DFT (r2SCAN) gives the 237Np Mössbauer resonance in Y2BiNpO8 in Cmmm, orthorhombic a Np Mössbauer isomer shift with respect to NpAl2 of -59 mm/s. DFT (r2SCAN) gives CaSnS3 in Pnma, orthorhombic a C44 of 29.7 GPa, a C55 of 25.5 GPa and a C66 of 41.7 GPa. r²SCAN+rVV10 predicts that ZnIn2Bi in R3m, rhombohedral has a real part of the dielectric constant at a wavelength of 633 nm of -20 and an imaginary relative permittivity (2nk) at 633 nm of 23. DFT (r2SCAN) gives Ta4C2AsP in P-6m2, hexagonal an average Ta Bader charge of 1.64 e, an average C Bader charge of -2.00 e, an average As Bader charge of -1.20 e and an average P Bader charge of -1.37 e. hybrid DFT (HSE06) gives GeAsTe in Pnna, orthorhombic a theoretical band gap of 1.6 eV. DFT (r2SCAN) predicts that La2Au3Sn6 in I4mm has a theoretical band gap of 0.0 eV. Measurements on La2Au3Sn6 (La2Zn3Ge6 type, Cmcm) find a band gap of 0 eV (a metal, no gap). r²SCAN+U gives NiCr5O9 in P-3, trigonal an E_form of -2.1 eV per atom. DFT (r2SCAN) predicts that La2Mg2Co15 in R-3m, rhombohedral has a Co–Co nearest-neighbor distance of 2.41 angstrom, a Mg–Mg nearest-neighbor distance of 2.57 angstrom and a NN La–Co separation of 2.98 angstrom.